crystal & space group & case & method & average relaxation-induced bond strain with respect to the ideal as-cut geometry [%] & greatest width of the nanowire between atomic centres [Å] \\
\hline
trigonal intermetallic Pd$_{2}$Al$_{3}$ & P-3m1, No. 164 & free-standing [10-10] NW (diameter 1.03 nm), 38 atoms per unit cell, composition Al$_{22}$Pd$_{16}$ & r2SCAN & -1.2 & 9.6 \\